Calculations on the (001) facet of SnGe2O6 (space group C2/c, no. 15) (t_film = 5.3 Å) with GGA-PBE yield an ionization potential of 6.86 eV.

Calculations on a sheet of MgAl2H8 with SCAN yield an ionization potential of 8.18 eV.

With MACE-MPA-0 (machine-learned potential), we obtain for the (001) facet of CuSr2O4 (space group I4/mmm, no. 139) (t_film = 18.1 Å) a surface energy of 0.50 J/m².

Calculations on Cd3ZnHfSrSb4 (space group Pm, no. 6) with GGA-PBE yield a density of states within about 0.4 eV of the Fermi level of 0.366 states/eV per atom.

With GGA-PBEsol, we obtain for substitutional vanadium on the Ti site in ordered Hf0.5Ti0.5B2 (space group P6/mmm, no. 191) (1 in every 4 substituted) a substitution energy of 1.15 eV.

With GGA-PBEsol, we obtain for neutral antisite B on the Co sublattice (BCo) (next to 3 B) in tau-Co23B6 (simulation box of 29 atoms) a density of states within about 0.4 eV of the Fermi level of 1.080 states/eV per atom, a spin polarisation near the Fermi level of -47.12 %, a net spin moment of the cell of 24.52 μB and a largest spin moment on one atom of 1.933 μB.

Calculations on substitutional Al on the Pb site (AlPb) in TiPbO3 (space group P-1, no. 2) (1 in every 8 substituted) with GGA-PBEsol (remark: doubtful) yield a net spin moment of the cell of 0.332 μB and a largest spin moment on one atom of 0.054 μB.

With GGA-PBEsol, we obtain for Sn3PbSe4 (space group Pm-3m) a density of 6.773 g/cm³, a mean distance to the nearest neighbour of 2.998 Å, a lattice constant a of 5.996 Å, a mean distance from Sn to its 6 nearest neighbours of 2.998 Å and a mean distance from Pb to its 6 nearest neighbours of 2.998 Å.